We ran r²SCAN+rVV10 on the etch step (*Si)SiI3 → *SiI + SiI2(g) (SiI2 leaving; once the site has reacted with 2 HI) on Si(100)-(2×1), with one H on each dimer atom (1.18 nm² cell) (remark: its k-points omit Γ, so the gap may be too wide; may include the relief of strain in an etched pit) and found that its calculated gap between the highest occupied and lowest unoccupied levels of the thin slab, surface states included, after the step and loss of any gaseous product is 1.83 eV.